At the PBEsol, from the optical spectrum level, CaBC7 (P-6m2) (wavelength: 633, thickness: 10) shows a ħω_p (Drude) of 3.97 eV. According to r2SCAN, Reuss's bound at 300 K, La3Te4Br (Pnma) has a bulk modulus in the Reuss approximation at T = 300 K from the r2SCAN meta-GGA of 20.4 GPa. At the PBEsol against the same mixture level, ZnAl2 (Pnma) (compare: mixture) shows an E(compound) − E(competing-phase mixture) in PBEsol of 30 meV per atom. According to r2SCAN+D4, Hg2AsI (Pmma) has a ΔHf of -0.17 eV atom⁻¹. At the DFT (r2SCAN) level, Y3Tc3Ga8 (Immm) shows a ΔHf of -0.53 eV atom⁻¹. According to DFT (r2SCAN), KNaNb2O6 (R3) has a cell volume per atom of 12.7 Å^3/atom. At the DFT (r2SCAN) level, Cd2SbSe2I3 (R3m) shows a clamped-ion dielectric permittivity ε(∞) of 8.02, a lowest optical phonon frequency at Γ of 10 cm^-1, a highest zone-centre vibrational frequency including the LO shift of 188 cm^-1 and an average frequency of the IR-active modes of 35 cm^-1. According to DFT (r2SCAN), Li6BeO4 (Pban) has a magnetization M of 0.00 μB per atom. At the r2SCAN+rVV10 level, MgIn2SnP4 (Pmn21) shows a cell volume per atom of 25.1 Å^3/atom. At the hybrid DFT (HSE06) level, Cu3AuI4 (P-43m) shows a calculated energy band gap of 2.01 eV. At the r2SCAN, from the Fermi surface level, ZrPdSi (Pnma) shows a directionally averaged Drude plasma energy of 1.05 eV. At the DFT (r2SCAN) level, NiAs-type aluminum monophosphide shows a density of 3.01 g/cm³, a decomposition energy ΔEd (compound minus competing phases) of 309 meV per atom, an E_coh per atom of 3.93 eV atom⁻¹ and a DOS at the Fermi level of 0.10 per eV per atom. Experiment gives AlP (F-43m) a cohesive energy of 193 kcal/mol (four-coordinate structure). Experiment gives AlP (cubic, F-43m) a density of 2.4 g/cm³ (300 K). At the DFT (PBEsol) level, BaHg4In2Ge2 (P4/mmm) (wavelength: 532, thickness: 10) shows a CIE 1976 a,b chroma of 3, a total solar absorptance of a smooth, flat surface of 25 %, a T_vis (daylight, 10 nm thick film) of 19 %, a spectral bandwidth of optical hyperbolicity of 0.00 eV and a 532 nm reflectivity contrast between light polarizations of 2 points. At the DFT (r2SCAN) level, Zr2S (P63/mmc) shows a ρ(300 K) for 8 nm × 8 nm wire from r2SCAN of 58.2 μΩ cm. At the r2SCAN+rVV10, for the best-conducting or the mean polarisation level, Zn2Te (Fm-3m) shows an energy of the first plasmon for the polarisation of highest conductivity or averaged over polarisations of 13.48 eV. At the an optimally tuned hybrid level, KMgP (P4/nmm) shows a calculated energy band gap of 2.98 eV. At the DFT (r2SCAN) level, CsNi3HgSe2 (R-3m) (remark: the magnetic order is undecided) shows a maximum atomic magnetic moment μ_max of 0.34 μ_B, a saturation magnetization of 0.06 T, a Fermi-level spin polarization magnitude of 57 % and an energetic preference for ferromagnetism over the lowest-lying alternative ordering of 0.0 meV per magnetic atom. At the G0W0 with spin-orbit coupling level, CsSb3O4I2 (P1) shows a calculated energy band gap of 3.50 eV. According to DFT (r2SCAN), ZnBe2WN4 (Pc) has a magnetization M of 0.00 μB per atom. According to r2SCAN+rVV10, ZnP5S3 (P-1) has a density of 2.69 g/cm³, a decomposition energy ΔEd (compound minus competing phases) of 39 meV per atom and an E_coh per atom of 3.44 eV atom⁻¹. According to isotropic Eliashberg theory in PBEsol, Nb2Be (I4/mcm) has an isotropic Migdal–Eliashberg critical temperature of 2.9 K. At the DFT (r2SCAN) level, Sr2RhH4 (I4/mmm) shows a density of 4.34 g/cm³, a decomposition energy ΔEd (compound minus competing phases) of -2 meV per atom, an E_coh per atom of 3.26 eV atom⁻¹ and a DOS at the Fermi level of 0.30 per eV per atom. According to phonons at Γ and the response to a field (r2SCAN+D4), YHI2 (P63/mmc) has an εs (AMSET input) of 7.7 and an effective polar phonon energy of 33 meV. At the hybrid DFT (HSE06) level, CaNd3ON3 (P4/mmm) (remark: 4f levels left out) shows a calculated energy band gap of 0.75 eV.